| crystal | symmetry | theory | result |
|---|---|---|---|
| MnPd14PtS16 | C2 | r²SCAN | maximum magnetic moment on an individual atom 4.10 μ_B; μ_0M_s 0.00 T; magnitude of the spin polarisation of the Fermi-level density of states 0.00 %; FM stabilisation energy against the most favourable competing order -7 meV per magnetic atom |
| AgAc3S2 | Cmcm, no. 63 | r²SCAN+rVV10 | maximum magnetic moment on an individual atom 0.05 μ_B; μ_0M_s 0.03 T; magnitude of the spin polarisation of the Fermi-level density of states 7 % |